Calculated properties

AsPt4Sb3Sr2 (P-4m2) / r²SCAN / R at λ = 450 nm 34 % / R at λ = 550 nm 50 % / R at λ = 633 nm 52 % / R at λ = 650 nm 53 %
Pu3Co (Cmcm) / r²SCAN / R at λ = 450 nm 58 % / R at λ = 550 nm 59 % / R at λ = 633 nm 62 % / R at λ = 650 nm 63 %
Cu5Pd4 (I4/mmm) / r²SCAN / R at λ = 450 nm 54 % / R at λ = 550 nm 60 % / R at λ = 633 nm 66 % / R at λ = 650 nm 67 %
Cd3Y (Fm-3m) / r²SCAN / R at λ = 450 nm 58 % / R at λ = 550 nm 58 % / R at λ = 633 nm 62 % / R at λ = 650 nm 62 %
PdRh2Sn (P4/mmm) / r²SCAN / R at λ = 450 nm 55 % / R at λ = 550 nm 61 % / R at λ = 633 nm 64 % / R at λ = 650 nm 64 %
Ga3In5 (Cmmm) / r²SCAN / R at λ = 450 nm 91 % / R at λ = 550 nm 91 % / R at λ = 633 nm 91 % / R at λ = 650 nm 91 %
V2MoFe (P4/mmm) / r²SCAN / R at λ = 450 nm 57 % / R at λ = 550 nm 59 % / R at λ = 633 nm 58 % / R at λ = 650 nm 59 %
Rh4PtGa (Cmmm) / r²SCAN / R at λ = 450 nm 66 % / R at λ = 550 nm 72 % / R at λ = 633 nm 74 % / R at λ = 650 nm 75 %
ScInAl2 (P4/mmm) / r²SCAN / R at λ = 450 nm 64 % / R at λ = 550 nm 66 % / R at λ = 633 nm 63 % / R at λ = 650 nm 62 %
AlInY6 (P4/mmm) / r²SCAN / R at λ = 450 nm 43 % / R at λ = 550 nm 53 % / R at λ = 633 nm 64 % / R at λ = 650 nm 65 %
Zr3Ni4Ge4 (Immm) / r²SCAN / R at λ = 450 nm 49 % / R at λ = 550 nm 50 % / R at λ = 633 nm 50 % / R at λ = 650 nm 51 %
Ga2Ir3Nb (P4/mmm) / r²SCAN / R at λ = 450 nm 45 % / R at λ = 550 nm 57 % / R at λ = 633 nm 53 % / R at λ = 650 nm 53 %
PtSnY2 (P21/m) / r²SCAN / R at λ = 450 nm 40 % / R at λ = 550 nm 52 % / R at λ = 633 nm 54 % / R at λ = 650 nm 54 %
Au2Bi2Ga (C2/m) / r²SCAN / R at λ = 450 nm 72 % / R at λ = 550 nm 71 % / R at λ = 633 nm 72 % / R at λ = 650 nm 72 %
Ag2Mg2Y (P-3m1) / r²SCAN / R at λ = 450 nm 52 % / R at λ = 550 nm 56 % / R at λ = 633 nm 58 % / R at λ = 650 nm 58 %
Ge4IrLa2Zn3 (P-4m2) / r²SCAN / R at λ = 450 nm 53 % / R at λ = 550 nm 58 % / R at λ = 633 nm 60 % / R at λ = 650 nm 60 %